At the DFT-LDA level, a Se dopant on an As site (site 1 of 2) in ordered GaAs<sub>0.75</sub>Sb<sub>0.25</sub> in Pmm2 (1 in 12) (remark: doubtful: it includes the strain energy of another functional's geometry) shows a ΔE<sub>sub</sub> of 0.3 eV. At the DFT-LDA level, a neutral vacancy on the Sr sublattice (site 1 of 3) in ordered Ba<sub>0.25</sub>Sr<sub>0.75</sub>ZrO<sub>3</sub> in Pm (40-atom cell) (remark: doubtful: the moment doesn't fit the electron count, so bands are partly filled on this k-mesh) shows a calculated largest energy gap near the Fermi level of 3.388 eV and a calculated ε(lowest unoccupied) − ε(highest occupied) of 0.000 eV. At the HSE06 hybrid DFT level, neutral H in an interstitial position in ordered HfSn<sub>0.5</sub>Ge<sub>0.5</sub>O<sub>4</sub> in P2/m (24-atom cell) shows a calculated largest energy gap near the Fermi level of 3.669 eV and a calculated ε(lowest unoccupied) − ε(highest occupied) of 0.000 eV. At the r2SCAN meta-GGA level, Ga<sub>3</sub>Bi in P4mm (remark: doubtful) shows an average DOS within approximately ±0.4 eV of the Fermi level of 0.452 states/eV per atom. According to HSE06 hybrid DFT, a Zr dopant on a Nb site in RbNbAsO<sub>5</sub>Cl in P4/nmm (1 in 4) has an a-axis lattice constant of 6.718 angstrom, a c of 7.770 angstrom, a mean shortest interatomic distance from the doping site of 1.841 angstrom and a ΔV<sub>atom</sub>/V<sub>atom</sub> of -0.572 %. At the r2SCAN+rVV10 level, the (110) surface of RuCoGaGe in F-43m (4.2 Å film) shows an average DOS within approximately ±0.2 eV of the Fermi level of 0.619 states/eV per atom, a spin polarization near the Fermi level of -42.03 % and a maximum atom-resolved spin moment of 1.408 μB. At the r2SCAN+rVV10 level, a neutral vacancy on the B sublattice (next to 4 As) in Ga<sub>3</sub>B<sub>3</sub>NAs<sub>5</sub> in P2 (24-atom cell, from the pure elements) (remark: doubtful) shows an E<sub>f</sub> of 0.3 eV. At the rVV10 level, a 2D slab of AgAuCl<sub>4</sub> in C2/c (2 layers) (remark: doubtful) shows a hole effective mass (harmonic mean over directions) of 1.345 m0.